formula & space group & system & functional & remark & substitution energy [eV] \\
\hline
LaCu2BiO2Te2 & P4mm & Sn substituting for Bi, 1 in 4 & OFR2 & doubtful: it includes the strain energy of another functional's geometry & -0.27 \\
rhombohedral Ga$_{6}$Al$_{2}$NP$_{7}$ & R3m & Se substituting for P (SeP) (site 3 of 7), site fraction 1/21 & DFT (PBEsol) & doubtful: it relaxed to a cell whose proportions differ from the given one's by over 8% & 0.32 \\
monoclinic ZrSSe & Pm & Nb substituting for Zr (NbZr) (next to 4 S and 2 Se), site fraction 1/8 & rVV10 & doubtful & 2.05 \\
Al3PAs2 & Pm & Te substituting for P (site 1 of 2), 1 in 8 & r2SCAN+D3(BJ)+SOC & doubtful: the k-mesh, or the interpolation on it, may be too coarse & 1.53 \\
orthorhombic CN & Pnnm & Ga substituting for N (GaN), site fraction 1/24 & TM & doubtful: it includes the strain energy of another functional's geometry & 5.69 \\
MgRh2Pt & P4/mmm & Ca substituting for Mg, 1 in 8 & DFT (PBEsol) & - & 0.60 \\
trigonal In$_{6}$Se$_{5}$S & P3m1 & Cl substituting for S (ClS), site fraction 1/4 & r2SCAN+rVV10 & - & 0.71 \\
orthorhombic TiPtSi$_{2}$ & Pmn2$_{1}$ & Ga substituting for Si (GaSi) (next to 4 Pt, 3 Si and 3 Ti), site fraction 1/16 & DFT (PBEsol) & - & -0.15 \\
trigonal tantalum disilicide & P3$_{2}$12 & Ir substituting for Ta (IrTa), site fraction 1/9 & r2SCAN+rVV10 & - & 1.46 \\
B2 IrAl & Pm-3m & Ni substituting for Ir, 1 in 16 & r2SCAN-L & doubtful & 0.77 \\
hexagonal TiRh$_{3}$ & P6$_{3}$/mmc & Au substituting for Rh (AuRh), site fraction 1/18 & DFT (PBEsol) & - & 0.34 \\
Sc8Si3Te4Se & R-3m & Mo substituting for Sc (next to 3 Si and 3 Te), 1 in 16 & r2SCAN+SOC & doubtful: it includes the strain energy of another functional's geometry & 3.04 \\
TiRu5Si4 & P4/mmm & Bi substituting for Si (site 2 of 2), 1 in 16 & DFT (PBEsol) & - & 4.29 \\
antiperovskite Ti$_{3}$InN & - & Y substituting for In (YIn), site fraction 1/8 & DFT (PBEsol) & - & 1.95 \\
CdHgTe2 & Pm & Ga substituting for Hg (site 1 of 3), 1 in 6 & DFT (PBEsol) & - & 0.22 \\
trigonal ordered SnS$_{1.5}$Se$_{0.25}$Te$_{0.25}$ & P3m1 & Al substituting for Sn (AlSn) (site 4 of 4), site fraction 1/16 & DFT-LDA & doubtful: it includes the strain energy of another functional's geometry & -1.01 \\